ZrTiBi$_4$ (space group I422) by r2SCAN+rVV10 -> elastic constant C$_{11}$ 156 GPa, elastic constant C$_{12}$ 38.6 GPa, elastic constant C$_{13}$ 56.7 GPa, elastic constant C$_{33}$ 123 GPa, elastic constant C$_{44}$ 29.7 GPa, elastic constant C$_{66}$ 49.2 GPa
SrNbAsO$_6$ (space group P312) by r²SCAN -> elastic constant C$_{11}$ 247 GPa, elastic constant C$_{12}$ 128 GPa, elastic constant C$_{13}$ 56.7 GPa, elastic constant C$_{33}$ 117 GPa, elastic constant C$_{44}$ 41.5 GPa, elastic constant C$_{15}$ 20.0 GPa
Pr$_2$Cu$_2$O$_5$ (space group Pbam) by r²SCAN -> elastic constant C$_{44}$ 62.0 GPa, elastic constant C$_{55}$ 82.7 GPa, elastic constant C$_{66}$ 80.2 GPa
Y$_3$Ti$_3$Rh$_9$Si$_2$ (space group P$\bar{6}$2m) by r²SCAN -> elastic constant C$_{11}$ 277 GPa, elastic constant C$_{12}$ 116 GPa, elastic constant C$_{13}$ 132 GPa, elastic constant C$_{33}$ 251 GPa, elastic constant C$_{44}$ 66.0 GPa
Ba$_2$Ga$_2$Al (space group C2/m) by r²SCAN -> elastic constant C$_{46}$ 1.8 GPa
MgTlSb (space group Pnma) by r2SCAN+rVV10 -> elastic constant C$_{44}$ 31.1 GPa, elastic constant C$_{55}$ 17.5 GPa, elastic constant C$_{66}$ 22.9 GPa
Sc$_2$Pt$_3$Zn$_2$ (space group C2/m) by r²SCAN -> elastic constant C$_{11}$ 214 GPa, elastic constant C$_{12}$ 102 GPa, elastic constant C$_{13}$ 84.4 GPa, elastic constant C$_{22}$ 232 GPa, elastic constant C$_{23}$ 71.7 GPa, elastic constant C$_{33}$ 196 GPa
La$_2$Mg$_4$PtAu (space group Amm2) by r²SCAN -> elastic constant C$_{11}$ 80.2 GPa, elastic constant C$_{12}$ 51.2 GPa, elastic constant C$_{13}$ 33.1 GPa, elastic constant C$_{22}$ 85.2 GPa, elastic constant C$_{23}$ 50.4 GPa, elastic constant C$_{33}$ 105 GPa